{"compound": "two-atom system of uncharged Mn and Pd in free space", "system": "lowest-lying state found, measured from the free-atom dissociation limit", "method": "scalar-relativistic ωB97M-V", "remark": "not checked against measurements", "interaction energy (2 Å apart) [eV]": -0.443}
{"compound": "two-atom system of uncharged K and Pb in free space", "system": "lowest-lying state found, measured from the free-atom dissociation limit", "method": "scalar-relativistic LDA", "remark": "not checked against measurements; lacks spin-orbit coupling, which matters here", "interaction energy (1 Å apart) [eV]": 185.8, "interaction energy (1.1 Å apart) [eV]": 125.1, "interaction energy (1.2 Å apart) [eV]": 85.47, "interaction energy (1.3 Å apart) [eV]": 58.82, "interaction energy (1.4 Å apart) [eV]": 40.64, "interaction energy (1.5 Å apart) [eV]": 28.12}
{"compound": "two-atom system of uncharged N and Al in free space", "system": "lowest-lying state found, measured from the free-atom dissociation limit", "method": "scalar-relativistic MP2", "remark": "not checked against measurements", "interaction energy (0.7 Å apart) [eV]": 88.93, "interaction energy (0.8 Å apart) [eV]": 57.38, "interaction energy (0.9 Å apart) [eV]": 37.40, "interaction energy (1 Å apart) [eV]": 23.41, "interaction energy (1.1 Å apart) [eV]": 13.54, "interaction energy (1.2 Å apart) [eV]": 6.781}
{"compound": "two-atom system of uncharged Cl and Au in free space", "system": "lowest-lying state found, measured from the free-atom dissociation limit", "method": "scalar-relativistic PBE0", "remark": "not checked against measurements", "interaction energy (1.3 Å apart) [eV]": 33.81, "interaction energy (1.4 Å apart) [eV]": 20.36, "interaction energy (1.5 Å apart) [eV]": 11.52, "interaction energy (1.6 Å apart) [eV]": 5.753, "interaction energy (1.8 Å apart) [eV]": -0.267, "interaction energy (2 Å apart) [eV]": -2.431}
{"compound": "two-atom system of uncharged Be and Mg in free space", "system": "lowest-lying state found, measured from the free-atom dissociation limit", "method": "scalar-relativistic LDA", "remark": "not checked against measurements", "interaction energy (0.05 Å apart) [eV]": 9944.7, "interaction energy (0.07 Å apart) [eV]": 6376.1, "interaction energy (0.1 Å apart) [eV]": 3824.0, "interaction energy (0.125 Å apart) [eV]": 2694.8, "interaction energy (0.15 Å apart) [eV]": 1984.1, "interaction energy (0.2 Å apart) [eV]": 1183.4}
{"compound": "two-atom system of uncharged N and Zr in free space", "system": "lowest-lying state found, measured from the free-atom dissociation limit", "method": "scalar-relativistic PBE0", "remark": "not checked against measurements", "interaction energy (0.45 Å apart) [eV]": 802.7, "interaction energy (0.5 Å apart) [eV]": 596.5, "interaction energy (0.6 Å apart) [eV]": 344.8, "interaction energy (0.7 Å apart) [eV]": 200.6, "interaction energy (0.8 Å apart) [eV]": 115.1, "interaction energy (0.9 Å apart) [eV]": 64.18}
{"compound": "two-atom system of uncharged As and Ag in free space", "system": "lowest-lying state found, measured from the free-atom dissociation limit", "method": "scalar-relativistic PBE0", "remark": "not checked against measurements", "interaction energy (0.8 Å apart) [eV]": 449.1, "interaction energy (0.9 Å apart) [eV]": 282.3, "interaction energy (1 Å apart) [eV]": 175.1, "interaction energy (1.1 Å apart) [eV]": 108.2, "interaction energy (1.2 Å apart) [eV]": 67.29, "interaction energy (1.3 Å apart) [eV]": 42.04}
{"compound": "two-atom system of uncharged N and Os in free space", "system": "lowest-lying state found, measured from the free-atom dissociation limit", "method": "scalar-relativistic r2SCAN", "remark": "not checked against measurements", "interaction energy (0.2 Å apart) [eV]": 8347.9, "interaction energy (0.25 Å apart) [eV]": 5118.1, "interaction energy (0.3 Å apart) [eV]": 3332.4, "interaction energy (0.35 Å apart) [eV]": 2232.4, "interaction energy (0.4 Å apart) [eV]": 1538.9, "interaction energy (0.45 Å apart) [eV]": 1092.8}
{"compound": "two-atom system of uncharged Fe and As in free space", "system": "lowest-lying state found, measured from the free-atom dissociation limit", "method": "scalar-relativistic Hartree-Fock", "remark": "not checked against measurements", "interaction energy (0.6 Å apart) [eV]": 759.4, "interaction energy (0.7 Å apart) [eV]": 455.5, "interaction energy (0.8 Å apart) [eV]": 278.9, "interaction energy (0.9 Å apart) [eV]": 171.7, "interaction energy (1 Å apart) [eV]": 107.7, "interaction energy (1.1 Å apart) [eV]": 67.99}
{"compound": "an isolated pair of neutral As and Hg atoms", "system": "lowest electronic state found, relative to the separate atoms", "method": "scalar-relativistic CCSD(T)", "remark": "not checked against measurements", "interaction energy (1.8 Å apart) [eV]": 6.531, "interaction energy (2 Å apart) [eV]": 2.752, "interaction energy (2.2 Å apart) [eV]": 1.312, "interaction energy (2.4 Å apart) [eV]": 0.577, "interaction energy (2.6 Å apart) [eV]": 0.242, "interaction energy (2.8 Å apart) [eV]": 0.102}
{"compound": "two-atom system of uncharged Ta and Pt in free space", "system": "lowest-lying state found, measured from the free-atom dissociation limit", "method": "scalar-relativistic Hartree-Fock", "remark": "not checked against measurements; lacks spin-orbit coupling, which matters here", "interaction energy (1.1 Å apart) [eV]": 178.3, "interaction energy (1.2 Å apart) [eV]": 110.0, "interaction energy (1.3 Å apart) [eV]": 67.91, "interaction energy (1.4 Å apart) [eV]": 41.83, "interaction energy (1.5 Å apart) [eV]": 25.32, "interaction energy (1.6 Å apart) [eV]": 14.99}
{"compound": "two-atom system of uncharged C and Ca in free space", "system": "lowest-lying state found, measured from the free-atom dissociation limit", "method": "scalar-relativistic Hartree-Fock", "remark": "not checked against measurements", "interaction energy (0.1 Å apart) [eV]": 8957.7, "interaction energy (0.125 Å apart) [eV]": 6304.6, "interaction energy (0.15 Å apart) [eV]": 4669.3, "interaction energy (0.2 Å apart) [eV]": 2790.9, "interaction energy (0.25 Å apart) [eV]": 1773.1, "interaction energy (0.3 Å apart) [eV]": 1178.2}
{"compound": "two-atom system of uncharged Ni and Pt in free space", "system": "lowest-lying state found, measured from the free-atom dissociation limit", "method": "scalar-relativistic PBE0", "remark": "not checked against measurements", "interaction energy (0.8 Å apart) [eV]": 429.9, "interaction energy (0.9 Å apart) [eV]": 254.0}
{"compound": "two-atom system of uncharged Ge and Y in free space", "system": "lowest-lying state found, measured from the free-atom dissociation limit", "method": "scalar-relativistic CCSD(T)", "remark": "not checked against measurements", "interaction energy (0.4 Å apart) [eV]": 3760.3, "interaction energy (0.45 Å apart) [eV]": 2681.7, "interaction energy (0.5 Å apart) [eV]": 1978.5, "interaction energy (0.6 Å apart) [eV]": 1089.4, "interaction energy (0.7 Å apart) [eV]": 606.7, "interaction energy (0.8 Å apart) [eV]": 362.7}
{"compound": "two-atom system of uncharged Be and Ca in free space", "system": "lowest-lying state found, measured from the free-atom dissociation limit", "method": "scalar-relativistic r2SCAN", "remark": "not checked against measurements", "interaction energy (1.3 Å apart) [eV]": 9.043, "interaction energy (1.4 Å apart) [eV]": 6.745, "interaction energy (1.5 Å apart) [eV]": 5.157, "interaction energy (1.6 Å apart) [eV]": 3.983, "interaction energy (1.8 Å apart) [eV]": 2.361, "interaction energy (2 Å apart) [eV]": 1.396}
{"compound": "two-atom system of uncharged Mg and Se in free space", "system": "lowest-lying state found, measured from the free-atom dissociation limit", "method": "scalar-relativistic ωB97M-V", "remark": "not checked against measurements", "interaction energy (0.2 Å apart) [eV]": 7820.6, "interaction energy (0.25 Å apart) [eV]": 4916.6, "interaction energy (0.3 Å apart) [eV]": 3219.0, "interaction energy (0.35 Å apart) [eV]": 2182.0, "interaction energy (0.4 Å apart) [eV]": 1531.0, "interaction energy (0.45 Å apart) [eV]": 1111.6}
{"compound": "two-atom system of uncharged Lu and Os in free space", "system": "lowest-lying state found, measured from the free-atom dissociation limit", "method": "scalar-relativistic CCSD(T)", "remark": "not checked against measurements; lacks spin-orbit coupling, which matters here", "interaction energy (2 Å apart) [eV]": -2.512}
{"compound": "two-atom system of uncharged Ru and Pb in free space", "system": "lowest-lying state found, measured from the free-atom dissociation limit", "method": "scalar-relativistic CCSD(T)", "remark": "not checked against measurements; lacks spin-orbit coupling, which matters here", "interaction energy (1.1 Å apart) [eV]": 195.7, "interaction energy (1.2 Å apart) [eV]": 128.3, "interaction energy (1.3 Å apart) [eV]": 84.07, "interaction energy (1.4 Å apart) [eV]": 54.69, "interaction energy (1.8 Å apart) [eV]": 7.543, "interaction energy (2 Å apart) [eV]": 0.927}
{"compound": "two-atom system of uncharged Be and Re in free space", "system": "lowest-lying state found, measured from the free-atom dissociation limit", "method": "scalar-relativistic PBE0", "remark": "not checked against measurements", "interaction energy (0.45 Å apart) [eV]": 656.8, "interaction energy (0.5 Å apart) [eV]": 479.3, "interaction energy (0.6 Å apart) [eV]": 270.0}
{"compound": "two-atom system of uncharged Br and Tc in free space", "system": "lowest-lying state found, measured from the free-atom dissociation limit", "method": "scalar-relativistic MP2", "remark": "not checked against measurements; less sure, as one determinant describes the pair poorly", "interaction energy (2.2 Å apart) [eV]": -2.779}
{"compound": "two-atom system of uncharged B and I in free space", "system": "lowest-lying state found, measured from the free-atom dissociation limit", "method": "scalar-relativistic LDA", "remark": "not checked against measurements", "interaction energy (1.1 Å apart) [eV]": 36.84, "interaction energy (1.2 Å apart) [eV]": 22.64, "interaction energy (1.3 Å apart) [eV]": 12.92, "interaction energy (1.4 Å apart) [eV]": 6.388, "interaction energy (1.5 Å apart) [eV]": 2.074, "interaction energy (1.6 Å apart) [eV]": -0.722}
{"compound": "two-atom system of uncharged Pt and Au in free space", "system": "lowest-lying state found, measured from the free-atom dissociation limit", "method": "scalar-relativistic MP2", "remark": "not checked against measurements; lacks spin-orbit coupling, which matters here", "interaction energy (1.2 Å apart) [eV]": 139.5, "interaction energy (1.3 Å apart) [eV]": 89.37, "interaction energy (1.4 Å apart) [eV]": 56.33, "interaction energy (1.5 Å apart) [eV]": 34.93, "interaction energy (1.6 Å apart) [eV]": 21.22, "interaction energy (1.8 Å apart) [eV]": 6.307}
{"compound": "two-atom system of uncharged Sc and Ga in free space", "system": "lowest-lying state found, measured from the free-atom dissociation limit", "method": "scalar-relativistic LDA", "remark": "not checked against measurements", "interaction energy (1.8 Å apart) [eV]": 1.982, "interaction energy (2 Å apart) [eV]": -0.210, "interaction energy (2.2 Å apart) [eV]": -1.390, "interaction energy (2.4 Å apart) [eV]": -1.911}
{"compound": "two-atom system of uncharged Mg and Si in free space", "system": "lowest-lying state found, measured from the free-atom dissociation limit", "method": "scalar-relativistic MP2", "remark": "not checked against measurements", "interaction energy (2.4 Å apart) [eV]": -0.759}